DFT results

| formula | space group | functional | result |
|---|---|---|---|
| Ca5Si2N6 | C2/c | DFT (r2SCAN) | magnetic moment 0.0 μB per atom |
| ZrBe4Al8 | I4/mmm, tetragonal | DFT (r2SCAN) | density 3.15 g/cm³; energy above competing phases 185 meV/atom; cohesive energy 3.81 eV/atom; states at Fermi level 0.50 per eV per atom |
| La2GdAcO6 | Pm, monoclinic | DFT (r2SCAN) | magnetic moment 0.0 μB per atom |
| Ba2CuO2I | C2/m, monoclinic | r2SCAN+rVV10 | magnetic moment 0.0 μB per atom |